Within PBEsol, orthorhombic NiIrWMo [Fmmm] is found to have a polycrystalline longitudinal elastic wave velocity v$_l$ of 5.619 km/s, a transverse wave speed c$_T$ in a polycrystalline solid of 3.006 km/s and a Debye temperature (elastic) of 416.6 K.
rhombohedral CsIF$_6$ (cesium hexafluoroiodate(V)) [R$\bar{3}$m] was studied in PBEsol (remark: doubtful: two programs disagree under PBEsol), where its polycrystalline longitudinal elastic wave velocity v$_l$ equals 1.816 km/s, its transverse wave speed c$_T$ in a polycrystalline solid equals 0.880 km/s and its Debye temperature (elastic) equals 106.8 K.
tetragonal AgLiB$_2$S$_4$ [I$\bar{4}$] was studied in PBEsol, where its polycrystalline longitudinal elastic wave velocity v$_l$ equals 6.168 km/s, its transverse wave speed c$_T$ in a polycrystalline solid equals 3.197 km/s and its Debye temperature (elastic) equals 430.8 K.
Within PBEsol, monoclinic Mg$_6$TeS$_5$ [Pm] is found to have a polycrystalline longitudinal elastic wave velocity v$_l$ of 5.446 km/s, a transverse wave speed c$_T$ in a polycrystalline solid of 2.546 km/s and a Debye temperature (elastic) of 295.4 K.